Calculated properties

1. Ba2CaPd2 [R-3], (11-20) surface: r2SCAN surface energy γ 0.55 J/m2
2. MgKP [P4/nmm], (0 0 1) slab: r2SCAN+rVV10 surface energy γ 0.25 J/m2
3. NbBS [R-3m], (0001) slab: r2SCAN surface energy γ 0.04 J/m2
4. LiPaO3 [Cmcm], (010) surface: r2SCAN+rVV10 surface energy γ 0.56 J/m2
5. spinel Y2CdS4 [Fd-3m], (311) surface: r2SCAN+rVV10 surface energy γ 0.86 J/m2
6. DyFeSi [P4/nmm], (001) surface: r2SCAN surface energy γ 0.84 J/m2
7. PtBa3O [Cmcm], (0 2 1) slab: r2SCAN+rVV10 surface energy γ 0.41 J/m2
8. Ca2AuN [Cmcm], (001) surface: PBE surface energy γ 0.56 J/m2
9. Cs4LiSiO4 [P-4], (120) surface: PBE surface energy γ 0.04 J/m2
10. RhYTe [F-43m], (3 3 1) slab: r2SCAN+rVV10 (remark: may be polar) surface energy γ 1.39 J/m2
11. Lu2PoO2 [I4/mmm], (0 0 1) slab: r2SCAN+rVV10 surface energy γ 0.77 J/m2
12. Mo2Ta3CaN4 [P21/m], (0 0 1) slab: PBE surface energy γ 0.57 J/m2
13. Co2TbSi2 [I4/mmm], (1 0 5) slab, spin polarization neglected: r2SCAN surface energy γ 2.02 J/m2
14. GaMgSc [P-62m], (11-21) slab: PBE surface energy γ 1.11 J/m2
15. Ru2PaY [Fm-3m], (1 1 0) slab: r2SCAN surface energy γ 1.17 J/m2
16. CdPb2I6 [P-31m], (11-22) slab: r2SCAN+rVV10 surface energy γ 0.22 J/m2
17. La2Si [I4/mcm], (211) surface: PBE surface energy γ 0.77 J/m2
18. HfV2Ga4 [I4/mmm], (112) surface: r2SCAN surface energy γ 1.82 J/m2
19. cubic perovskite cesium lead fluoride, (3 1 0) slab: r2SCAN surface energy γ 0.18 J/m2
20. Ir2ThSi2 [I4/mmm], (1 1 2) slab: r2SCAN surface energy γ 1.84 J/m2
21. ThRh [Cmcm], (010) surface: PBE surface energy γ 1.03 J/m2
22. OsLa2 [Pnnm], (1 1 0) slab: PBE surface energy γ 0.67 J/m2
23. In5Y4Ba [P4/mmm], (0 0 1) slab, differently terminated: PBE surface energy γ 0.69 J/m2
24. A15 trimolybdenum silicide, (2 1 1) slab: r2SCAN surface energy γ 2.82 J/m2